crystal  space group  functional  result
HfZr5P6  C2/m  DFT-r2SCAN  ΔH<sub>f</sub> -1.49 eV per atom
RbLiPbBr<sub>4</sub>  P2<sub>1</sub>/m, no. 11  r²SCAN+rVV10  mean atomic volume 31.4 A^3/atom